DFT results

Pb2SnTiO6 [R3m, rhombohedral] was studied in PBE (remark: doubtful), where its hole mass (harmonic mean over directions) equals 1.727 m_e.
Within LDA, a sheet of CdTeMoO6 (+0.5% biaxial strain in its plane) (remark: doubtful) is found to have a hole mass (harmonic mean over directions) of 2.475 m_e.
MgV2O6 [C2/m] (at 8 GPa) was studied in PBEsol, where its hole mass (harmonic mean over directions) equals 1.798 m_e.
Within PBE, SnGeSi2O8 [Immm] is found to have a hole mass (harmonic mean over directions) of 1.357 m_e.
Cd3BeS2Se2 [P3m1, trigonal] was studied in SCAN, where its hole mass (harmonic mean over directions) equals 0.451 m_e.
Ga5PAs4 [R3m] (+0.5% biaxial strain in the (0001) plane) was studied in PBE+D3(BJ), where its hole mass (harmonic mean over directions) equals 0.094 m_e.
Within PBE, Li2SnMoO6 [R3] is found to have a hole mass (harmonic mean over directions) of 1.725 m_e.
rubidium cadmium fluoride (RbCdF3) [Pm-3m, cubic] ((110)-plane biaxial strain: -2.25%) was studied in PBE (remark: doubtful), where its hole mass (harmonic mean over directions) equals 0.974 m_e.
ordered Hf0.75Ti0.25S2 [I-42m, tetragonal] was studied in PBE, where its hole mass (harmonic mean over directions) equals 0.546 m_e.
Within PBEsol, Ca4HfO6 [R-3c, rhombohedral] is found to have a hole mass (harmonic mean over directions) of 1.803 m_e.
BiAlO3 [R3m, rhombohedral] ([11-20] axis strained by +1.5%, remaining dimensions unchanged) was studied in AM05, where its hole mass (harmonic mean over directions) equals 1.380 m_e.
Within r2SCAN, sodium oxide (Na2O) [Pnma, orthorhombic] (remark: doubtful) is found to have a hole mass (harmonic mean over directions) of 1.302 m_e.
Ga4PNSb2 [I-4, tetragonal] was studied in r2SCAN (remark: doubtful), where its hole mass (harmonic mean over directions) equals 0.934 m_e.
MgGe2ZrO5 [P3m1, trigonal] was studied in r2SCAN+rVV10, where its hole mass (harmonic mean over directions) equals 4.270 m_e.
Within PBEsol, a 2D sheet of AsSbSTe2 (both in-plane lattice constants changed by +3%) is found to have a hole mass (harmonic mean over directions) of 0.500 m_e, an energy relative to the unstrained cell of 13.81 meV/atom and a mean in-plane stress, positive in tension of 2.518 N/m.
Within LDA, ordered GeS0.25Se0.75 [Pm, monoclinic] (ε_[001] = +1%, uniaxial) (remark: doubtful) is found to have a hole mass (harmonic mean over directions) of 0.548 m_e.
Within PBEsol, ordered GaP0.4As0.2Sb0.4 [Cm, monoclinic] ([001] axis strained by -4.5%, remaining dimensions unchanged) (remark: doubtful: the gap is so narrow that the bands may be inverted) is found to have a hole mass (harmonic mean over directions) of 0.244 m_e.
Within PBE, KLiHI [P4mm] (+3% biaxial strain in the (100) plane) (remark: doubtful) is found to have a hole mass (harmonic mean over directions) of 0.709 m_e.
Au2BiAsO8 [C2, monoclinic] was studied in SCAN, where its hole mass (harmonic mean over directions) equals 4.059 m_e.
Within GLLB-SC, Zn2SeTe [P3m1] is found to have a hole mass (harmonic mean over directions) of 0.261 m_e.
Pb2HfSnO6 [I4mm, tetragonal] was studied in LDA, where its hole mass (harmonic mean over directions) equals 0.646 m_e.
Y2Sc3Ga2N7 [Imm2, orthorhombic] (at the lattice parameters of Y2Sc3In2N7) was studied in PBE, where its hole mass (harmonic mean over directions) equals 0.813 m_e.
Within LDA, SnSi5 [P21/m] (+2% biaxial strain in the (001) plane, other dimensions held) (remark: doubtful: the gap is so narrow that the bands may be inverted) is found to have a hole mass (harmonic mean over directions) of 0.231 m_e.
Within SCAN, cubic HfO2 [Fm-3m] is found to have a hole mass (harmonic mean over directions) of 0.704 m_e.
lithium metathioborate (LiBS2) [I-42d, tetragonal] was studied in PBE, where its hole mass (harmonic mean over directions) equals 0.498 m_e.
Within r2SCAN, Pb2Ti2N3F3 [Pmmm] (remark: doubtful: the gap is so narrow that the bands may be inverted) is found to have a hole mass (harmonic mean over directions) of 0.318 m_e.
ordered W0.5Mo0.5S0.75Se1.25 [Pm, monoclinic] ((001)-plane biaxial strain: +2.4%) was studied in LDA, where its hole mass (harmonic mean over directions) equals 0.734 m_e.
Within PBE+D3, ordered Ge0.5Si0.5O2 [P21/c, monoclinic] (ε_[001] = +0.75%, uniaxial) is found to have a hole mass (harmonic mean over directions) of 1.335 m_e.
Within PBE, PbSrZr2O6 [P4/mmm, tetragonal] (remark: doubtful) is found to have a hole mass (harmonic mean over directions) of 1.531 m_e.
Within r2SCAN, Zr3Si3N8 [Pm, monoclinic] (remark: doubtful) is found to have a hole mass (harmonic mean over directions) of 1.462 m_e.
KInTe2 [I4/mcm, tetragonal] (at the lattice parameters of TlInTe2) was studied in PBEsol, where its hole mass (harmonic mean over directions) equals 0.537 m_e.
Na3PSe3 [P213, cubic] was studied in LDA, where its hole mass (harmonic mean over directions) equals 2.057 m_e.